formula; space group; system; method; remark; length of the most stretched Si–O bond at 35% shear strain [Å]; length of the most stretched Si–O bond at 36.4% shear strain [Å]; length of the most stretched Si–O bond at 38.5% shear strain [Å]; length of the most stretched Si–O bond at 42% shear strain [Å]
SiO2; P3121; α-quartz structure, in shear on (10-11) along [-12-10], other stresses relaxed; r²SCAN; the indices depend on the axes' setting, which may be turned 180° about c from the usual one; 1.678; 1.678; 1.676; 1.669